First-principles data

## Sr2LaInTe4 in P2/m, I substituting for Te (next to 2 In, 1 La and 3 Sr), 1 in 16
r2SCAN+D3(BJ) results
remark: doubtful
net spin moment of the cell: 0.166 μB
largest spin moment on one atom: 0.029 μB

## ScZr4N5(110) slab in I4/m, film 5.1 angstroms in thickness
HSE results
calculated band gap: 0.00 eV

## CoPt3CuNi3 in C2
GGA-PBEsol results
remark: doubtful: it relaxed to a cell whose proportions differ from the given one's by over 8%
density of states within about 0.4 eV of the Fermi level: 1.312 states/eV per atom
spin polarisation near the Fermi level: -44.13 %
largest spin moment on one atom: 1.867 μB
energy of mixing from CoPt3Ni4 and CoPt3Cu4 in the Imm2 structure: 10.31 meV/atom

## tetragonal yttrium orthoniobate in I4_1/a, Te-for-Nb substitution, on 1 of 10 sublattice sites
LDA+U results
net spin moment of the cell: 0.999 μB
largest spin moment on one atom: 0.162 μB

## Sc4Ir7Ge6 in Im-3m, W-for-Sc substitution, on 1 of 8 sublattice sites
r2SCAN+SOC results
density of states within about 0.4 eV of the Fermi level: 0.424 states/eV per atom

## BaInP in P4/nmm
r²SCAN results
lattice constant a: 4.595 Å
lattice constant c: 9.491 Å

## Pt2CuAl in P4/mmm, Be-for-Cu substitution, on 1 of 8 sublattice sites
r²SCAN results
lattice constant a: 3.967 Å
lattice constant c: 3.472 Å
mean distance from the doped site to its 12 nearest neighbours: 2.664 Å
change in volume per atom: -0.656 %

## Y3Sn7 in Cmmm
GGA-PBEsol results
volume: 25.1 Å³ per atom

## ScV2Ga4(101) slab in I4/mmm, film 12.0 angstroms in thickness
GGA-PBEsol results
work function: 4.71 eV

## TaW7 in P-4m2, Ti-for-Ta substitution, on 1 of 4 sublattice sites
r2SCAN+SOC results
remark: doubtful: it includes the strain energy of another functional's geometry
substitution energy: 0.07 eV

## Co3Ni(11-20) slab in R-3m, film 4.9 angstroms in thickness
r²SCAN results
surface energy: 2.57 J/m²

## Au4Cu4Sn in I4/m, (001) surface, 4.3 Å film
r²SCAN results
calculated band gap: 0.00 eV